When MgCd2ZnO4 in #47 is calculated with PBE (remark: doubtful: it includes the strain energy of another functional's geometry), the enthalpy of mixing ΔH_mix from the Pmmm end members Mg3ZnO4 and Cd3ZnO4 is 93.19 meV per atom.